Task: estimate the r2SCAN result for P21/c ZrO2 with 6.25% of the cations replaced by Si (on a (111) polar-phase template at 0% epitaxial strain, in its own energetically favored orientation, one Zr30Si2O64 quasirandom configuration) (remark: not checked against measurements; the monoclinic phase is strongly distorted).
Answer: shortest pseudocubic lattice parameter 5.068 Å, intermediate pseudo-cubic cell parameter 5.238 Å and longest pseudocubic lattice parameter 5.445 Å

Q: What does PBE0-D3(BJ)//ωB97X-D3(BJ) give for the gas-phase dissociative ionization e⁻ + Ti(OiPr)2 → Ti(OiPr) + OiPr⁺ (rearranged) + 2 e⁻ (remark: not checked against measurements; a ground state's spin is unsure)?
A: The thermodynamic threshold energy at 0 K is 10.50 eV.

Task: estimate the HSE06 result for H interstitial in amorphous InGaZnO4 (N = 11 sites, environment 1 In + 1 Zn, mean) (remark: a learned potential made the glass; probably too shallow; leaves out levels buried in the valence band).
Answer: position of the filled H Kohn–Sham state relative to the CBM at charge -1 -2.07 eV

Task: estimate the ωB97M-V/SMD//B3LYP-D4 result for the first transition state in the aqueous cleavage of the Si-N bond of Si(OH)3-NH2 (a cluster model of silicon nitride) by water (helped by H2PO4⁻) (3 further explicit waters, etchant at 1 mol/L, associative path; at this point: Si-O forms and 2 H transfers).
Answer: Si-N Wiberg bond order (bond to the leaving group) 0.44, intrinsic atomic orbital (IAO) charge on the Si center 1.85 e, charge of the departing N atom in the intrinsic atomic orbital basis -0.76 e and WBI of the forming Si–O bond 0.36

Q: What does r2SCAN+rVV10 give for substitutional O on the Se sublattice next to an adjacent V_Se in the same Se sublayer of unsupported monolayer 2H-MoSe2 (remark: such values missed their lab check)?
A: The donor level (0/+) above Ev is -0.28 eV, the donor level (0/+) below Ec is 1.85 eV, the vacuum-referenced (+1/0) charge transition level is -5.86 eV, the acceptor level (-/0) above Ev is 1.30 eV, the acceptor level (-/0) below Ec is 0.27 eV and the vacuum-referenced (0/-1) charge transition level is -4.28 eV.

Q: What does PBEsol on HSE06 geometries give for a Ga_Si center in β-Si3N4 (charge 0, spin 1/2, about Cs symmetry, nucleus: Si with 4 N at 1.69 to 1.75 Å, 4.45 Å from the atom with the most spin, mean of 2 alike)?
A: The net unpaired spin inside the atomic Voronoi polyhedron is -0.001 electrons.

Task: estimate the ωB97X-D3(BJ) result for an intermediate minimum on the potential energy surface for the gas-phase oxidative addition IrCl3 + H2 → IrH2Cl3 (S = 1, with both the original and the newly formed bonds).
Answer: entropy relative to the separated reactants at 298 K and 1 bar -126.8 J/(mol K), q_Hirshfeld (first reactant fragment) -0.15 e and net spin population on the first reactant fragment 2.00

Task: estimate the scalar-relativistic CCSD(T) result for a pair of neutral Be and Cr atoms in vacuum (energies in the center-of-mass system, classical scattering by the repulsive branch of the lowest state identified) (remark: not checked against measurements).
Answer: cross section for momentum transfer at an energy of 100 eV 1.70 Å², cross section for momentum transfer at an energy of 300 eV 0.895 Å², cross section for momentum transfer at an energy of 1000 eV 0.364 Å² and cross section for momentum transfer at an energy of 3000 eV 0.141 Å²

Task: estimate the DLPNO-CCSD(T)/CBS//B3LYP-D4 plus ωB97M-V/SMD solvation result for the combined attack of HF(aq) and H3O⁺(aq) that cleaves the Si–N bond in silicon nitride modeled as the cluster Si(NH2)3-NH2 (3 additional explicit water molecules, 1 M preassociated etchant, associative pathway) (remark: this method missed its lab check).
Answer: relative Gibbs energy of the post-reaction complex (25 °C, separated reactants as zero) -218.2 kJ mol⁻¹

Q: What does r2SCAN+rVV10 give for isolated Al atom on substrate-free 1H-WSe2 single layer with a same-side Se vacancy pair on nearest-neighbour sites of the upper face (remark: not checked against measurements)?
A: The through-layer migration barrier for an atom landing on the upper face, relative to its landing site is 2.80 eV and the Eb(bottom→top) through the sheet, referenced to the landing site is 1.67 eV.

Q: What does r2SCAN+rVV10//rev-vdW-DF2 give for the reaction Cu(cyclo[CCHCHCHCH])* → Cu* + cyclo[CCHCHCHCH]* on Al-terminated θ-CuAl2(001) (remark: the same calculation in rev-vdW-DF2 missed its lab check; the saddle has no imaginary mode on a rigid slab; the surface itself rearranges)?
A: The Ea from the adsorbed reactant is 0.08 eV.

Task: estimate the RPBE//rev-vdW-DF2 result for SiCl2 adsorbed on Ru/Si-terminated CsCl-type RuSi(110) (remark: the same calculation in rev-vdW-DF2 missed its lab check).
Answer: adsorption energy (negative values indicate binding) -1.82 eV and ΔEf (vs. HCl(g), SiH4(g), H2(g)) -1.90 eV

Task: estimate the ωB97M-V/SMD//B3LYP-D4 result for the first transition state in the aqueous cleavage of the Si-Si bond of SiH2(OH)-SiH2SiH3 (a cluster model of silicon) by HF (3 further explicit waters, etchant at 1 mol/L, associative path; at this point: Si-F forms and H transfer).
Answer: Si-Si WBO (bond to leaving group) 0.95, intrinsic atomic orbital (IAO) charge on the Si center 0.91 e, charge of the departing Si atom in the intrinsic atomic orbital basis 0.16 e and WBI of the forming Si–F bond 0.19

In experiments on TaNi3 (I4/mmm), a = 3.627, c = 7.455 Å (D022).
Task: estimate the PBEsol result for D022 TaNi3 (I4/mmm).
Answer: lattice parameter a 3.5893 Å and cell length c 7.3925 Å

Q: What does harmonic transition-state theory on RPBE//rev-vdW-DF2 give for P2_ad → 2 P_ad on Ir(211) (remark: a pose with a barely broken bond is lower)?
A: The lg(k_fwd/s⁻¹) at 200 °C is 12.5, the lg(k_fwd/s⁻¹) at 300 °C is 12.5 and the lg(k_fwd/s⁻¹) at 400 °C is 12.5.

Q: What does harmonic transition-state theory on r2SCAN+rVV10//rev-vdW-DF2 give for CH2N* → HCN* + H* on the Si-terminated tetragonal WSi2(112) surface (remark: the same calculation in rev-vdW-DF2 missed its lab check on barriers; the barrier may be too low, as DFT didn't follow the whole path)?
A: The lg(k_fwd/s⁻¹) at 200 °C is -0.3, the lg(k_fwd/s⁻¹) at 300 °C is 2.1 and the lg(k_fwd/s⁻¹) at 400 °C is 3.8.

Task: estimate the ωB97M-V//r2SCAN+rVV10 result for the reaction Mo(MeCp)(CO)2(NO) → Mo(MeCp)(CO)(NO)* + CO (Mo(MeCp)(CO)2(NO) = dicarbonyl(methylcyclopentadienyl)(nitrosyl)molybdenum) at a full inhibitor layer of bis(dimethylamino)dimethylsilane (bound by SiMe2(NMe2)2 + H* → SiC4H12N* + C2H7N; 1.8 per nm²), less one molecule per cell, on amorphous Al2O3 film surface with an areal OH density of 7.2/nm² (slab cell with a surface area of 1.11 nm²) (remark: not checked against measurements; one patch of a glass that a learned potential made; the slab has a lower form).
Answer: energy of the adsorbed products relative to the separated reactants -0.89 eV and overall energy change of reaction from isolated reactants to isolated products -0.81 eV

Q: What does r2SCAN-D4//ωB97X-D3(BJ) give for gaseous GaH(NMe2)2 (name: bis(dimethylamido)hydridogallium) (remark: not checked against measurements)?
A: The first adiabatic ionization energy is 7.16 eV.

Task: estimate the RPBE + Boltzmann transport result for Li2PdGa (F-43m) (remark: the same calculation in r2SCAN missed its lab check).
Answer: electron mean free path at 295 K, ρλ/ρph 8.92 nm and current-weighted electron mean free path at 295 K 9.42 nm

Task: estimate the DD-r2SCAN + one-dimensional multiphonon theory with HSE06 coupling result for a N_i center in m-HfO2 (net magnetization 0 μB (q = +1), 1 μB (q = 0), metastable geometry for q = +1) (remark: a lower electronic state was found; one vibration describes it poorly; from an extrapolated curve; other routes probably dominate; such values missed their lab check badly, and real capture can be far faster).
Answer: electron trapping cross-section at 300 K, direct multiphonon mechanism, trap charge +1 before capture 4.2e-17 cm²

Q: What does RPBE//rev-vdW-DF2 give for the reaction SiH3N(CH3)2* → N(CH3)2* + SiH3* on Mo(110) (remark: it probably has a faster way to split)?
A: The Ea from the adsorbed reactant is 0.46 eV and the energy of the activated complex relative to the reactant in the gas phase is -1.29 eV.

Task: estimate the ωB97M-V//ωB97X-D3(BJ) result for the gas-phase dissociation ReO2(OMe) → ReO2 + OCH3 (remark: not checked against measurements).
Answer: bond dissociation energy at 0 K 4.82 eV

Task: estimate the r2SCAN+rVV10 result for the short-circuited Pt/PbTiO3/Pt heterostructure (tetragonal P4mm film, all layers (001)-oriented) (13 cation planes thick, ending in TiO2, fcc Pt strained to fit the film, abrupt single-domain model, planes counted from the interface that the polarization points away from) (remark: not checked against measurements).
Answer: cation ⟨q_Bader⟩ in cation layer 1 2.23 e, cation ⟨q_Bader⟩ in cation layer 2 1.44 e, cation ⟨q_Bader⟩ in cation layer 3 2.29 e, cation ⟨q_Bader⟩ in cation layer 4 1.43 e, cation ⟨q_Bader⟩ in cation layer 5 2.29 e and cation ⟨q_Bader⟩ in cation layer 6 1.43 e

Task: estimate the PBEsol result for tetragonal (P42/nmc) ZrO2 with Y on 12.5% of the cation sites and compensating vacancies on 3.12% of the O sites, with the dopants clustered on neighbouring sites (Zr28Y4O62 periodic cell, no epitaxial constraint, relaxed lattice) (remark: the same calculation in r2SCAN+rVV10 missed its lab check; the polar phase is strongly distorted).
Answer: energy referenced to the polar Pca21 structure -29.1 meV per formula unit

Task: estimate the ωB97M-V//PBE0-D3(BJ) result for the gas-phase reaction Mo(NMe2)4 + HF → MoF(NMe2)3 + HNMe2 (remark: not checked against measurements).
Answer: reaction enthalpy at 298 K -51.0 kJ mol⁻¹, G(products) − G(reactants) at 298 K and 1 bar -64 kJ mol⁻¹, G(products) − G(reactants) at 500 K and 1 bar -74 kJ mol⁻¹ and G(products) − G(reactants) at 700 K and 1 bar -84 kJ mol⁻¹

Task: estimate the B3LYP-D4/C-PCM with 12 explicit outer waters result for aqueous [Zn(NO3)2(H2O)4] (octahedral, singlet, ligand bound by 2 O; ligand, in any protonation state: nitrate).
Answer: mean zinc–ligand oxygen bond length 2.223 Å, mean Zn–O(aqua) distance 2.095 Å, number of H-bonds donated to outer-shell waters 6 and number of hydrogen bonds accepted from outer-sphere water molecules 8

Task: estimate the PBEsol ΔSCF on HSE06 geometries result for an added O atom (bonded to 2 Si at 1.61 to 1.62 Å with an angle of 136°; 0.3 Å into the Si0.75Ge0.25 from the interface) at interstitial O (charge 0; 0.3 Å into the Si0.75Ge0.25 from the interface) in a stack of SiO2/strained-Si0.75Ge0.25(110) (in-plane lattice constant of Si) (remark: atoms' shifts narrowly missed their lab check; one small model of the interface; includes this model's interface dipole).
Answer: ΔEB(O 1s) referenced to the average line position inside the a-SiO2 layer without the defect -1.15 eV, initial-state (IS) core-level shift ΔEIS of O 1s, with the mean binding energy inside the defect-free amorphous SiO2 taken as zero 0.08 eV and ΔBE(O 1s), final-state component, w.r.t. avg. BE inside defect-free a-SiO2 -1.23 eV

Task: estimate the DD-PBE0 result for a single water molecule incorporated molecularly or as two hydroxyl groups in amorphous indium gallium zinc oxide (In:Ga:Zn = 1:3:2) (at a site beside a void where it rests at charge 0 as two hydroxyls, with O bonded to Zn at 2.03 Å, Zn at 2.07 Å, In at 2.17 Å, and O bonded to Zn at 1.98 Å, Ga at 2.03 Å, Fermi level at the conduction band minimum, against water vapour) (remark: a learned potential made the glass; not checked against measurements, and a related check on crystals missed; without dispersion; one site in one model; includes a lasting rearrangement of the glass).
Answer: charged-state formation energy (q = 0) -0.84 eV

Task: estimate the PBEsol ΔSCF on r2SCAN+rVV10 geometries result for a C atom (bonded to 3 H and Al; one of 2 alike) of intact adsorbed AlMe2(OiPr) on bare TiN(100) (coverage 0.86 per nm²) (remark: its lab check passed, but had no case like this; the hole is probably overscreened in this small cell).
Answer: EB(C 1s) (EF = 0, calibrated to one experimental line) 284.54 eV

Task: estimate the transition-state theory on r2SCAN+rVV10 result for the reaction RuCp2 → C10H9Ru* + H* (by C-H scission; RuCp2 = bis(cyclopentadienyl)ruthenium) at a full inhibitor layer of (dimethylamino)trimethylsilane (bound by SiMe3(NMe2) → SiC5H14N* + ½ H2; 1.9 per nm²), less one molecule per cell, on clean (0001) facet of Ru (surface cell area 1.57 nm², p = 10 Pa) (remark: not checked against measurements; other bonds change too; the inhibitors move aside, over an unknown barrier; with estimated vibrations).
Answer: log10(k_−1/s⁻¹) for the reverse step at 250 °C 8.8 and log10 of the reactive uptake coefficient at 250 °C 0.0

Task: estimate the B2GP-PLYP-D3(BJ)//ωB97X-D3(BJ) result for the formation of the Sc(NH2)2⁺/NH2⁻ ion pair in electron collisions with free Sc(NH2)3 molecules (remark: not checked against measurements).
Answer: thermodynamic threshold energy at 0 K 9.52 eV

Task: estimate the TASK result for an O vacancy near the interface of amorphous Al2O3 on amorphous InGaZn4O7 (0.2 Å into the amorphous InGaZn4O7 from interface 2, at a site bonded to 1 Al + 1 In + 1 Zn) (remark: one site in one model; shallow levels aren't counted; a lower structure may be missing).
Answer: equilibrium trap charge state with EF at Ev of a-InGaZn4O7 2 e and thermodynamically stable charge state for EF at the a-InGaZn4O7 CBM 0.00 e